crystal	space group	case	theory	remark	mean outward displacement of first-shell atoms from the defect site [Å]	greatest distance moved by any host atom [Å]
SrCu2Sb2 (strontium copper antimonide)	P4/nmm, No. 129	neutral Sb vacancy (4-fold site), 30-atom cell	PBEsol	-	0.086	0.153
szomolnokite (H2FeSO5)	-	neutral O vacancy (next to 2 H), 36-atom cell	PBEsol	not the ground state	-0.744	0.810
Cd5HgS5Se	P3m1	neutral Cd vacancy (site 1 of 5), 36-atom cell	PBEsol	-	-0.109	0.182
ReSTe	I-4m2, No. 119	neutral Re vacancy, 24-atom cell	PBE	-	-0.106	0.220
In2Bi intermetallic	P6_3/mmc, No. 194	neutral Bi antisite on the In site (14-fold site), 36-atom cell	LDA	-	0.017	0.212
AuMn	Pm-3m	neutral Mn-on-Au antisite, 32-atom cell	PBEsol	-	-0.008	0.051
ordered Ge0.5Si0.5O2	P2_1/c, No. 14	neutral Si vacancy, 36-atom cell	PBEsol	-	0.111	0.163
CoNiSi4	R-3m	neutral Ni-on-Si antisite (10-fold site), 24-atom cell	PBEsol	-	-0.007	0.061
MnFe3 intermetallic	P4/mmm, No. 123	neutral Fe antisite on the Mn site, 32-atom cell	PBEsol	-	0.000	0.015
YSc2In2N5 (yttrium scandium indium nitride)	C2/m, No. 12	neutral N vacancy (next to 3 In, 1 Sc and 2 Y), 30-atom cell	PBEsol	-	0.018	0.138
WMoS2Se2	Cm	neutral Mo-on-W antisite (next to 2 S and 4 Se), 24-atom cell	PBE+D3(BJ)	-	-0.003	0.006
TiNi2Al3 intermetallic	P-3m1, No. 164	neutral Al antisite on the Ni site, 24-atom cell	PBE	-	0.060	0.137
NbWS4 (niobium tungsten sulfide)	P-6m2, No. 187	neutral Nb vacancy, 24-atom cell	PBE+D3(BJ)	-	0.028	0.060
WN (tungsten nitride)	P6_3mc, No. 186	neutral W vacancy, 36-atom cell	PBE	-	0.067	0.267
CuPt-ordered In0.5Al0.5P	-	neutral In antisite on the Al site, 28-atom cell	PBEsol	-	0.140	0.144
ordered CdS0.5Se0.5	P3m1, No. 156	neutral Cd vacancy (next to 1 S and 3 Se), 36-atom cell	r²SCAN	-	-0.197	0.229
ordered InSe0.5S0.5	P3m1, No. 156	neutral In vacancy (site 3 of 4), 32-atom cell	PBE+D3(BJ)	-	-0.765	1.243
WMoAl10	P312	neutral Al vacancy (site 3 of 5), 48-atom cell	PBEsol	-	-0.041	0.109
TiMoN2 (titanium molybdenum nitride)	P-3m1, No. 164	neutral Ti vacancy, 36-atom cell	r²SCAN	-	0.103	0.160
ScAlN2	R3m	neutral Al vacancy, 28-atom cell	LDA	-	0.393	0.464
Ge2Sb2Te5	Cm, No. 8	neutral Ge vacancy (site 1 of 2), 36-atom cell	PBEsol	-	-0.058	0.440
half-Heusler HfPdSn	F-43m, No. 216	neutral Pd antisite on the Sn site, 24-atom cell	r²SCAN	-	0.055	0.055
TiSnS3Se	P3m1	neutral Sn-on-Ti antisite, 24-atom cell	r²SCAN+D3(BJ)	-	0.095	0.096
MgScGaO4 (magnesium scandium gallium oxide)	R3m, No. 160	neutral O vacancy (next to 1 Ga and 3 Sc), 28-atom cell	PBEsol	-	-0.123	0.886